1. VCr<sub>2</sub>Mn<sub>2</sub>Se<sub>6</sub> (#148): DFT (r2SCAN) maximum local moment m<sub>max</sub> 4.29 μ_B, magnetic polarization J 0.69 T, energetic preference for ferromagnetism over the lowest-lying alternative ordering -59.6 meV per magnetic atom
2. wurtzite-derived Mg<sub>2</sub>PN<sub>3</sub>: DFT (r2SCAN) net magnetic moment μ 0.00 Bohr magnetons per atom
3. NiSrO<sub>2</sub> (#63): r2SCAN+rVV10 ΔE<sub>f</sub> -2.09 eV per atom
4. Ba2ScRuO6 (P4/mmm): DFT (r2SCAN) net magnetic moment μ 0.00 Bohr magnetons per atom